Computed values

Formula	Space group	Theory	Result
YbMgF4	C2/c, no. 15	hybrid DFT (HSE06)	calculated least direct gap 2.12 eV; calculated band gap with spin-orbit coupling 1.47 eV; calculated least direct gap with spin-orbit coupling 1.47 eV
GeOSe	C2, no. 5	hybrid DFT (HSE06)	calculated least direct gap 2.97 eV; calculated band gap with spin-orbit coupling 2.61 eV